According to r2SCAN, PtPd2 (Cmcm) has an average DOS within approximately ±0.2 eV of the Fermi level of 1.837 states/eV per atom.

At the HSE06 level, Ba4BiTe2Br (I4/mmm) shows a mass per unit volume of 5.207 g/cc, an average nearest-neighbour interatomic distance of 3.480 Å, a cell parameter a of 7.020 Å, a unit-cell parameter c of 14.15 Å and a mean distance between the barium site and the 6 closest atoms of 3.520 Å.